DFT results

r2SCAN meta-GGA predicts that In substituting for Hg in Cd3HgS3Se (Cm) (1 in 4) has a cell length a of 15.60 Å, a length of lattice vector b of 4.235 Å, a c of 7.296 Å, a mean distance between the dopant and its 4 nearest neighbours of 2.553 Å and a volume change per atom of 0.995 %.